a-Si₃N₄ surface bearing 4.3 NH₂ groups and 4.3 NH groups per nm², reaction [C5H7O2]* + HfCl4 → Cl* + [C5H7O2]HfCl3 at a full inhibitor layer of acetylacetone (enol) (bound by Hacac + NH2* → C5H7O2* + NH3; 3.4 per nm²), less one molecule per cell,, 1.16 nm² surface unit cell, gas-phase pressure of 10 Pa; transition-state theory on ωB97M-V//r2SCAN+rVV10 (remark: not checked against measurements; an unconfirmed saddle; its edge-sharing tetrahedra may be unusually reactive; one patch of a glass that a learned potential made; the slab has a lower form; with estimated vibrations); log10 of the rate constant from the adsorbed state in s⁻¹ at 250 °C -6.3
clean Ru(0001) surface, reaction Hf(NMe2)4 → Hf(NMe2)3* + NMe2* (Hf(NMe2)4 = tetrakis(dimethylamido)hafnium) at a full inhibitor layer of acetylacetone (enol) (bound by Hacac → C5H7O2* + ½ H2; 2.5 per nm²), 1.57 nm² surface unit cell, gas-phase pressure of 10 Pa; transition-state theory on optB88-vdW//r2SCAN+rVV10 (remark: not checked against measurements; from a constrained structure, not a true saddle; the inhibitors move aside, over an unknown barrier; with estimated vibrations); log10 of the rate constant from the adsorbed state in s⁻¹ at 250 °C -5.8
a-SiO₂ with a surface OH coverage of 4.1 per nm², reaction Ru(acac)2(CO)2 → Ru(acac)2(CO)* + CO (Ru(acac)2(CO)2 = bis(acetylacetonato)dicarbonylruthenium) at a full inhibitor layer of bis(dimethylamino)dimethylsilane (bound by SiMe2(NMe2)2 + H* → SiC4H12N* + C2H7N; 2.1 per nm²), less one molecule per cell,, 1.45 nm² surface unit cell, gas-phase pressure of 10 Pa; transition-state theory on rev-vdW-DF2//r2SCAN+rVV10 (remark: not checked against measurements; an unconfirmed saddle; one patch of a glass that a learned potential made; the reference layer relaxed to a lower form; the slab has a lower form; with estimated vibrations); log10 of the rate constant from the adsorbed state in s⁻¹ at 250 °C -13.1
a-HfO₂ with a surface OH coverage of 6.7 per nm², reaction [C4H12NSi]* + Ru(tmm)(CO)3 → [C4H12NSi]Ru(tmm)(CO)2* + CO (Ru(tmm)(CO)3 = tricarbonyl(trimethylenemethane)ruthenium) at a full inhibitor layer of bis(dimethylamino)dimethylsilane (bound by SiMe2(NMe2)2 + H* → SiC4H12N* + C2H7N; 1.7 per nm²), less one molecule per cell,, 1.19 nm² surface unit cell, gas-phase pressure of 10 Pa; transition-state theory on rev-vdW-DF2//r2SCAN+rVV10 (remark: not checked against measurements; an unconfirmed saddle; one patch of a glass that a learned potential made; with estimated vibrations); log10 of the rate constant from the adsorbed state in s⁻¹ at 250 °C -10.9
clean W(110) surface, reaction Ru(EtCp)(NC4H4) → Ru(EtCp)* + NC4H4* (Ru(EtCp)(NC4H4) = (ethylcyclopentadienyl)(pyrrolyl)ruthenium), 1.13 nm² surface unit cell, gas-phase pressure of 10 Pa; transition-state theory on rev-vdW-DF2//r2SCAN+rVV10 (remark: this method missed its lab check on sticking probabilities; a higher saddle may lie on the way; crowded by its periodic images; the adsorbed molecule has a nearly broken bond); log10 of the rate constant from the adsorbed state in s⁻¹ at 250 °C 1.3
amorphous Al2O3 with 7.2 OH per nm², reaction O-[C3H9Si]* + AlMe2(OiPr) → O-AlMe(OiPr)* + [C3H9Si]Me (AlMe2(OiPr) = isopropoxodimethylaluminium) at a full inhibitor layer of (dimethylamino)trimethylsilane (bound by SiMe3(NMe2) + H* → SiC3H9* + C2H7N; 2.7 per nm²), less one molecule per cell,, 1.11 nm² cell, gas at 10 Pa; transition-state theory on ωB97M-V//r2SCAN+rVV10 (remark: not checked against measurements; a higher saddle may lie on the way; one patch of a glass that a learned potential made; the slab has a lower form; with estimated vibrations); log10 of the rate constant from the adsorbed state in s⁻¹ at 250 °C -6.4
amorphous Si₂N₂O (1.7 NH₂/nm², 3.4 OH/nm², 3.4 NH/nm²), reaction O-H* + Ge2H6 → O-GeH3* + GeH4, 1.18 nm² surface unit cell, gas-phase pressure of 10 Pa; transition-state theory on rev-vdW-DF2//r2SCAN+rVV10 (remark: this method missed its lab check on sticking probabilities; a lower path may exist; its edge-sharing tetrahedra may be unusually reactive; one patch of a glass that a learned potential made; the saddle may be that of another motion; the slab has a lower form; with estimated vibrations); log10 of the rate constant from the adsorbed state in s⁻¹ at 250 °C -4.0